- B4 zinc oxide, N_{O}–Na_{Zn} center, charge +2, spin 1, about C1 symmetry, nucleus: Zn with 3 O at 1.93 Å and 1 N at 2.08 Å, 2.08 Å from the atom with the most spin: PBEsol on HSE06 geometries quadrupole coupling eQVzz/h of ⁶⁷Zn 30.1 MHz, net spin on the atom (in its Voronoi cell) 0.066 electrons